Computed values

In2Sb2Te5 (No. 164), species: O2 by r²SCAN+rVV10 -> energy released on O2 uptake 5.41 eV per molecule, first-step O2 uptake by mass 1.4 %